Computed values

Calculations on the orthorhombic BaBr₂(100)/InSe(0001) (P6₃/mmc) interface with r²SCAN+rVV10 yield an ideal work of separation (W_sep) of 0.17 J/m2, a shortest film–substrate distance of 3.47 Å and an interfacial dipole shift of 0.02 eV. With r²SCAN+rVV10, we obtain for the cubic CaF₂(111)/tetragonal BaTiO₃(100) interface an ideal work of separation (W_sep) of 0.81 J/m2, a shortest film–substrate distance of 2.01 Å and an interfacial dipole shift of -0.68 eV. With r²SCAN+rVV10, we obtain for the cubic Bi₂Sn₂O₇(110)/monoclinic SrBi₂O₄(100) interface an ideal work of separation (W_sep) of 0.49 J/m2, a shortest film–substrate distance of 2.11 Å and an interfacial dipole shift of 1.20 eV. Calculations on P63/mmc PtSn(10-11) on C2/c LaNbO4(22-1) with r²SCAN+rVV10 (remark: this method failed a lab check: work of separation) yield an ideal work of separation (W_sep) of 0.95 J/m2.